[DFT (LDA)] MoRu (space group P4/mmm): electronic density of states near the Fermi level (within about 0.2 eV) = 1.040 states/eV per atom, mean Fermi velocity ⟨vF⟩ = 6.184 10⁵ m/s
[DFT-r2SCAN] Sc2AlN3 (space group P-3m1), +2% uniaxial strain along [11-20], other dimensions held: calculated band gap Eg = 0.69 eV